Simulation summary

* MeOH adsorbed on Ir(111), with a quarter layer of O in fcc hollows (2×2), coverage 0.98 per nm², intact: RPBE shortest O-Ir bond length between adsorbate and surface 2.38 Å